1. α-cristobalite SiO2(101) surface with 4.9 single silanol groups per nm², band of the umbrella of CH3 bonded to Si (3 modes per cell) at the reacting site before the step O-SiMe3* + SiCl4 → O-SiCl3* + SiMe3Cl (earlier: SiMe3(NMe2) binds at O-H and loses NMe2 as HNMe2), 1.6 nm² cell: rev-vdW-DF2 (remark: such values missed their lab check in r2SCAN+rVV10) harmonic vibrational frequency (intensity-weighted average) 1243 cm^-1
2. amorphous In-Ga oxide (In:Ga = 1:1), O atom (bonded to 2 In and 1 Ga; 2.60 Å from the defect) at interstitial H (charge -1; as H on metal; nearest metals Ga at 1.5 Å, In at 2.3 Å, Ga at 3.2 Å, In at 3.3 Å and Ga at 3.3 Å): HSE06 on r²SCAN geometries (remark: such values missed their lab check; a learned potential made the glass; usually not the lowest form at this charge) NQCC C_Q for ¹⁷O 6.17 MHz
3. water-phase oxidation of Si-Si in the silicon model cluster SiH(SiH3)F-SiH3 by peroxyacetic acid with HF, 3 further explicit waters, etchant at 1 mol/L, its parts already together, multistep oxidation: LC-ωPBE-D3(BJ)/SMD//B3LYP-D4 (remark: this method missed its lab check; the change with temperature is unreliable) base-10 logarithm of the per-bond Eyring rate in s⁻¹ at 80 °C and a pre-associated etchant concentration of 1 mol L⁻¹ -2.9
4. anatase TiO2(001) hydroxylated to 4.7 terminal OH groups/nm², F atom (bonded to Xe; accepting an H bond from O) of intact adsorbed XeF2, coverage 0.78 per nm²: r²SCAN ΔSCF on r²SCAN+rVV10 geometries (remark: not checked against measurements; the real surface's full reconstruction is left out; at best metastable, as a reacted form is lower) F 1s binding-energy shift excluding final-state relaxation, relative to F bound to Xe in gaseous XeF2 0.96 eV
5. gaseous SiH2(NCMe), name: (acetonitrile)dihydridosilicon: binary-encounter-Bethe (BEB) theory on G0W0 levels//ωB97X-D3(BJ) (remark: this method missed its lab check) peak electron-impact TICS 11.8 Å²
6. third transition state in the aqueous cleavage of the Si-N bond of Si(SiH3)2(NH2)-NHSiH3 (a cluster model of silicon-rich nitride) by water (helped by H3PO4), 3 further explicit waters, etchant at 1 mol/L, associative path; at this point: Si-O forms: ωB97M-V/SMD//B3LYP-D4 bond order (Wiberg) of the Si–N linkage to the departing fragment 0.46, IAO net charge q(Si) of the central atom 0.96 e, IAO charge q(N) of the leaving atom -0.92 e, Wiberg index of the developing Si···O bond 0.12
7. amorphous In-Zn mixed oxide with a molar In-to-Zn ratio of 2:1, O atom (bonded to 2 In and 2 Zn; 3.02 Å from the defect) at interstitial H (charge +1; as a hydroxyl; nearest metals Zn at 2.4 Å, Zn at 2.5 Å, In at 2.6 Å, Zn at 2.6 Å and Zn at 3.0 Å): LAK on r²SCAN geometries (remark: such values missed their lab check; a learned potential made the glass) NQCC C_Q for ¹⁷O -2.02 MHz
8. rutile GeO2, Ge-site Ba, in the growth that favours it most, with chemical potentials relative to the elements of -6.43 eV for Ba and -3.25 eV for Ge: r²SCAN with HSE06 band edges (remark: not checked against measurements) formation energy E_f of the defect with charge 0 for a Fermi level at the top of the valence band 11.06 eV, formation energy E_f of the defect with charge -1 for a Fermi level at the top of the valence band 12.60 eV, formation energy E_f of the defect with charge -2 for a Fermi level at the top of the valence band 14.97 eV, defect formation enthalpy with the Fermi energy at midgap 10.73 eV